{"formula": "rhombohedral Y4C2F", "sg": "R-3m", "case": "temperature: 300", "xc": "Boltzmann equation in PET-MAD, on a structure that the potential relaxed and DFT didn't", "mean relative phonon linewidth at 300 K (BTE, machine-learning potential) [%]": 4.00, "ratio of coherences' conductivity κC to total lattice thermal conductivity at 300 K (Boltzmann equation, machine-learned force field) [%]": 4.15, "proportion of heat-carrying phonon scattering due to 4-phonon interactions at 300 K (Peierls-Boltzmann equation, machine-learning force field) [%]": 18.5, "phonon mean free path at which the normalized cumulative κL reaches 0.5 (BTE with an MLFF, T = 300 K) [nm]": 14.6}
{"formula": "monoclinic Na2CuFeO4", "sg": "P2/m", "case": "temperature: 300", "xc": "Boltzmann equation in PET-OMat, on a structure that the potential relaxed and DFT didn't", "mean relative phonon linewidth at 300 K (BTE, machine-learning potential) [%]": 1.94, "ratio of coherences' conductivity κC to total lattice thermal conductivity at 300 K (Boltzmann equation, machine-learned force field) [%]": 4.44, "proportion of heat-carrying phonon scattering due to 4-phonon interactions at 300 K (Peierls-Boltzmann equation, machine-learning force field) [%]": 7.1, "phonon mean free path at which the normalized cumulative κL reaches 0.5 (BTE with an MLFF, T = 300 K) [nm]": 14.0}